DFT results

We ran r2SCAN+D4 on 2H-MoS₂ and found that its calculated Kane energy at the minimum direct band gap is 2.76 eV and its calculated offset of the absorption edge above E_g is 0.68 eV.

We ran r2SCAN+rVV10 on CuP₄S₃I (P1̄) and found that its calculated Kane energy at the minimum direct band gap is 0.10 eV.

When Mg₂HgTe₃ (Imm2) is calculated with r2SCAN+rVV10, the calculated Kane energy at the minimum direct band gap is 3.86 eV and the calculated offset of the absorption edge above E_g is 0.08 eV.

We ran DFT (r2SCAN) on BaCdTe₂ (Cmc2₁) and found that its calculated Kane energy at the minimum direct band gap is 1.20 eV and its calculated offset of the absorption edge above E_g is 0.16 eV.